C$_{3}$H$_{5}$N$_{3}$O$_{5}$Sr in Ima2 / r2SCAN+rVV10 / calculated min. direct gap: 4.96 eV
K$_{2}$InPuCl$_{8}$ in P2/m / HSE / calculated min. direct gap: 3.45 eV
Te$_{2}$SO$_{7}$ in Pmn2$_{1}$ / GW (G0W0 from r2SCAN) / calculated min. direct gap: 5.27 eV / QP weight at the VBM: 0.78 / quasiparticle residue at the bottom of the conduction band: 0.81 / calculated band gap with SOC: 5.09 eV / calculated lowest direct bandgap including spin-orbit interaction: 5.17 eV
CuBr2 in C2/m / HSE / calculated min. direct gap: 2.10 eV
Ba₂PdPtO₆ in P3̄m1, no. 164 / HSE / calculated min. direct gap: 3.07 eV / calculated band gap with SOC: 2.76 eV / calculated lowest direct bandgap including spin-orbit interaction: 3.00 eV
LiGeBr$_{3}$ in R3c / HSE / calculated min. direct gap: 3.55 eV / calculated band gap with SOC: 3.45 eV
Zn$_{2}$Se$_{3}$O$_{8}$ in C2/c / r²SCAN / calculated min. direct gap: 4.29 eV
CsGeTaS$_{5}$ in P$\bar{1}$ / HSE / calculated min. direct gap: 1.71 eV / calculated band gap with SOC: 1.70 eV / calculated lowest direct bandgap including spin-orbit interaction: 1.70 eV; vs experiment: CsGeTaS5 (triclinic): band gap = 1.99 eV
Sr3MgIrO6 in R-3c / HSE / calculated min. direct gap: 1.48 eV
Tl$_{2}$BaThSe$_{4}$ in P2/m / HSE / calculated min. direct gap: 1.83 eV / calculated band gap with SOC: 1.69 eV / calculated lowest direct bandgap including spin-orbit interaction: 1.72 eV
RbBeBr$_{3}$ in C2/m / HSE / calculated min. direct gap: 5.99 eV / calculated band gap with SOC: 5.91 eV
RbLaTiSe$_{4}$ in P2$_{1}$/m / HSE / calculated min. direct gap: 2.60 eV / calculated band gap with SOC: 2.52 eV
LaAcO2Se in I4mm / HSE / calculated min. direct gap: 3.60 eV / calculated band gap with SOC: 3.29 eV / calculated lowest direct bandgap including spin-orbit interaction: 3.40 eV
Sm$_{2}$As$_{4}$O$_{9}$ in P$\bar{1}$ / HSE (remark: 4f levels left out) / calculated min. direct gap: 4.57 eV
LiBaLaSe$_{3}$ in Cmcm / HSE / calculated min. direct gap: 2.63 eV / calculated band gap with SOC: 2.33 eV / calculated lowest direct bandgap including spin-orbit interaction: 2.58 eV
Ag$_{2}$TiF$_{6}$ in P$\bar{3}$1m / HSE / calculated min. direct gap: 4.62 eV / calculated band gap with SOC: 4.46 eV
ZrOS in P213 / GW (G0W0 from r2SCAN) / calculated min. direct gap: 4.49 eV / QP weight at the VBM: 0.78 / quasiparticle residue at the bottom of the conduction band: 0.79 / calculated band gap with SOC: 3.77 eV / calculated lowest direct bandgap including spin-orbit interaction: 4.46 eV
InAsO$_{4}$ in Cmcm / HSE / calculated min. direct gap: 3.67 eV / calculated band gap with SOC: 3.49 eV
CaWO$_{4}$ in I4$_{1}$/a / GW (G0W0 from r2SCAN) / calculated min. direct gap: 6.57 eV / QP weight at the VBM: 0.77 / quasiparticle residue at the bottom of the conduction band: 0.81 / calculated band gap with SOC: 6.53 eV / calculated lowest direct bandgap including spin-orbit interaction: 6.53 eV
Ba$_{2}$DyNpO$_{6}$ in C2/m / HSE (remark: 4f levels left out) / calculated min. direct gap: 3.09 eV
LuCuO$_{3}$ in Pnma / HSE / calculated min. direct gap: 1.76 eV / calculated band gap with SOC: 1.70 eV / calculated lowest direct bandgap including spin-orbit interaction: 1.76 eV
NiSeO$_{4}$ in Cmcm / GW (G0W0 from r2SCAN) / calculated min. direct gap: 4.51 eV / calculated band gap with SOC: 4.48 eV / QP weight at the VBM: 0.69 / quasiparticle residue at the bottom of the conduction band: 0.79
TlP$_{2}$ in P2$_{1}$/c / HSE / calculated min. direct gap: 0.50 eV / calculated band gap with SOC: 0.48 eV / calculated lowest direct bandgap including spin-orbit interaction: 0.48 eV
Ca$_{2}$Sb$_{2}$S$_{5}$ in P2$_{1}$/c / HSE / calculated min. direct gap: 2.14 eV / calculated band gap with SOC: 2.09 eV / calculated lowest direct bandgap including spin-orbit interaction: 2.09 eV